* alpha-cristobalite SiO2 (101) surface carrying 4.9 × 10¹⁴ single silanols/cm², band of the Si-O stretch of OH bonded to Si (mixed with the bend of OH bonded to Si; motion of the slab's own bonds; the lower in wavenumber of 2 such; one mode per cell) at the reacting site after the step O-HfCl3* + H2O2 → O-HfCl2(OOH)* + HCl (earlier: HfCl4 binds at O-H and loses Cl as HCl), computational cell 1.6 nm² in area: r2SCAN+rVV10 (remark: the product may have lower forms) mean bond distance of the stretching bonds 1.628 Å, bond-projected interatomic force constant in Cartesian coordinates 25.6 eV/Å², fraction of the band's vibrational character from the assigned motion 50 %